First-principles data

Calculations on MnFePtAl3 (space group I4/mmm) with BEEF-vdW (remark: doubtful: it includes the strain energy of another functional's geometry) yield an enthalpy of mixing ΔH_mix from the P4/mmm end members Fe2PtAl3 and Mn2PtAl3 of 11.57 meV atom⁻¹.